{"formula": "adsorbed NH3 on a bare β-Si3N4 (0001) surface", "case": "coverage 0.67 per nm², intact", "xc": "RPA+rSE@PBEsol//r²SCAN+rVV10", "remark": "not checked against measurements; the surface is metastable, as it has a lower form", "adsorption energy (negative if bound) [eV]": -2.75}